Computed values

Task: estimate the r2SCAN+rVV10 result for MgAtBr [C2/m].
Answer: average Bader charge of Mg 1.68 e, average Bader charge of At -0.79 e and average Bader charge of Br -0.89 e